bare W(110) as against amorphous SiO₂ with 4.1 × 10¹⁴ OH/cm², initial uptake of (diisopropylamino)silane after the inhibitor aniline (100 Pa; a layer with a one-molecule gap in each cell wherever it stays), partial pressure of the precursor: 10 Pa / transition-state theory on rev-vdW-DF2//r²SCAN+rVV10 (no better than guessing on published processes) (remark: this method missed its lab check on sticking probabilities; first steps on ideal surfaces, not a film's selectivity; one patch of a glass that a learned potential made; the reference surface relaxed to a lower form; the slab has a lower form; this approach missed its lab check on selectivity; uptake on W(110) may be too high) / lg of the substrate-to-substrate uptake rate ratio, W(110) divided by SiO₂, T = 150 °C: 0.1 / lg of the substrate-to-substrate uptake rate ratio, W(110) divided by SiO₂, T = 250 °C: 1.0 / lg of the substrate-to-substrate uptake rate ratio, W(110) divided by SiO₂, T = 350 °C: 1.9